At the DFT-PBEsol level, the (100) surface of Ni2GaSb (space group Pmn21) (7.3 Å film) shows an electronic density of states near the Fermi level (within about 0.2 eV) of 0.752 states/eV per atom.
At the DFT-PBE level, SrPbTiSnO₆ (space group R3m, no. 160) (remark: doubtful: the cell and its end members may not have kept one structure) shows an energy of mixing ΔE_mix (reference states: Pb₂TiSnO₆ and Sr₂TiSnO₆, both in space group R3m) of 3.775 meV per atom.
According to HSE06@PBE, a freestanding sheet of AlGa₃TeSeS₂ has a computed band gap of 1.87 eV.
At the DFT (LDA) level, a (100)-oriented surface of theta-Al₂O₃ (17.4 Å thick) shows a conduction band minimum below the vacuum level of 2.50 eV. In experiments on Al2O3 (amorphous), the electron affinity is 3 eV.
At the DFT-PBEsol level, Mn₂ZrSnO₆ (space group R3, no. 146) (remark: not the ground state) shows a highest spin magnetic moment among all atomic sites of 4.307 Bohr magnetons.
At the PET-OMat-S (machine-learned potential) level, a neutral W monovacancy in 2H-WS₂ (24-atom host supercell, W-rich regime) (remark: doubtful: it includes the strain energy of another functional's geometry) shows a formation enthalpy of 6.08 eV.
According to RPBE, a (101̄0)-oriented surface of ZnO (11.4 Å thick) has a conduction band minimum below the vacuum level of 4.64 eV. In the lab, it shows an electron affinity of 4.6 eV (single crystal, (10-10) face, sputtered and annealed, extrapolated to time zero after annealing, ARUPS).
According to r2SCAN+rVV10, a (001)-oriented surface of KSbS₂ (space group C2/c, no. 15) (5.9 Å thick) has a conduction band minimum below the vacuum level of 3.37 eV.
According to MACE-MPA-0 (machine-learned potential), a neutral O vacancy (site 3 of 3) in As2O5 (space group Fdd2) (28-atom cell, O-rich) has a formation enthalpy of 2.55 eV.
According to hybrid DFT (HSE06), the (11-20) surface of YAlN2 (space group R3m) (6.8 Å film) has an ionization potential of 4.16 eV.
At the DFT (LDA) level, TiPt₃Si₃Ge (space group Pm, no. 6) shows a computed band gap of 0.00 eV.
According to DFT-PBEsol, Sb substituting for Te in HgTe (space group F-43m) (1 in 16) has a ΔE_sub of 0.70 eV.